Simulation summary

## monoclinic hafnium dioxide [P2₁/c], Wᵢ, charge -1, spin 1/2, about C1 symmetry, nucleus: O with 1 W at 2.11 Å and 3 Hf at 2.11 to 2.17 Å, 2.11 Å from the atom with the most spin
HSE06 results
isotropic part of the ¹⁷O hyperfine tensor: -2.77 MHz
oxygen-17 anisotropic hyperfine constant b, defined by A∥ = a + 2b: -6.34 MHz
C_Q(¹⁷O): -2.32 MHz
asymmetry parameter of the electric-field-gradient (EFG) tensor: 0.43
spin density integrated over the atom's Voronoi cell: 0.050 electrons
N_p↑ − N_p↓ in the atom's PAW sphere: 0.017 electrons

## quartz (silicon dioxide) [P3₂21], Cuᵢ, charge 0, spin 1/2, about C2 symmetry, nucleus: O with 2 Si at 1.62 Å, 4.57 Å from the atom with the most spin, mean of 2 alike
PBEsol on HSE06 geometries results
remark: this charge is never the stable one
isotropic part of the ¹⁷O hyperfine tensor: -5.99 MHz
oxygen-17 anisotropic hyperfine constant b, defined by A∥ = a + 2b: -1.30 MHz
C_Q(¹⁷O): -4.68 MHz
spin density integrated over the atom's Voronoi cell: 0.008 electrons